Computed values

perovskite BaZrO3 with 1 Sc for Zr and 1 Nb for Zr in 8 formula units (lowest arrangement found, stress-free, space group C2/m, pseudocubic axes a ≤ b ≤ c) was studied in PBEsol on r2SCAN+rVV10 geometries (remark: not checked against measurements; its symmetry isn't settled), where its average oxygen Born charge along a equals -2.96 e, its mean oxygen dynamical effective charge along the b axis equals -2.96 e and its avg. O Born effective charge (BEC, cc component) equals -2.94 e.